DFT results

r2SCAN meta-GGA gives an Ag-on-Ge substitution (Ag_Ge) in tetragonal GeO2 (M_tot = 1 μ_B at q = 0, M_tot = 2 μ_B at q = -1) (remark: such barriers missed their lab check, and real ones can be far lower) a classical capture barrier from the configuration-coordinate curves (electron capture at charge 0) of 0.16 eV, a Marcus capture barrier (electron capture at charge 0) of 0.22 eV and a Marcus capture barrier (hole capture at charge -1) of 0.00 eV. PBEsol on HSE06 geometries predicts that a complex of a Li-on-Zn substitution and a Mg-on-Zn substitution (Li_Zn–Mg_Zn) in indium gallium zinc oxide (InGaZnO4) (space group P2/m, monoclinic) (Ga and Zn ordered in rows, charge 0, spin 1/2, about C1 symmetry, nucleus: Zn with 4 O at 1.97 to 2.03 Å, 2.03 Å from the atom with the most spin) has a quadrupole coupling eQVzz/h of ⁶⁷Zn of 9.55 MHz and a net spin on the atom (in its Voronoi cell) of 0.011 electrons. ωB97M-V//ωB97X-D3(BJ) predicts that the gas-phase ion-pair formation e⁻ + NbCl4(OiPr) → NbCl4⁻ + OiPr⁺ (rearranged) + e⁻ (remark: not checked against measurements) has a thermochemical threshold energy at 0 K of 6.13 eV. r2SCAN meta-GGA predicts that an O atom (bonded to 4 Zn; 3.88 Å from the defect) at interstitial H (charge +1; as a hydroxyl; nearest metals Zn at 2.4 Å, Ga at 2.5 Å, In at 2.7 Å, In at 2.7 Å and In at 3.0 Å) in amorphous mixed oxide of indium, gallium and zinc in the atomic proportions 5:1:6 (remark: such values missed their lab check; a learned potential made the glass; includes a lasting rearrangement of the glass) has a quadrupole coupling C_Q of ¹⁷O of 2.58 MHz and a field-gradient asymmetry η of 0.40.